Calculated properties

- clean TiN(100) versus NH<sub>2</sub>/NH-terminated amorphous Si<sub>3</sub>N<sub>4</sub> (4.3 and 4.3 nm⁻², respectively), initial uptake of RuO4 after the inhibitor trimethoxy(phenyl)silane (100 Pa; a layer with a one-molecule gap in each cell wherever it stays), precursor pressure at the surface 10 Pa: transition-state theory on optB88-vdW//r2SCAN+rVV10 (no better than guessing on published processes) (remark: r2SCAN+rVV10 missed its lab check on sticking probabilities; first steps on ideal surfaces, not a film's selectivity; one patch of a glass that a learned potential made; the slab has a lower form; this approach missed its lab check on selectivity; uptake on TiN(100) may be too high) decimal log of the ratio of uptake rates on TiN(100) and on Si<sub>3</sub>N<sub>4</sub> at 150 °C 7.9, decimal log of the ratio of uptake rates on TiN(100) and on Si<sub>3</sub>N<sub>4</sub> at 250 °C 7.3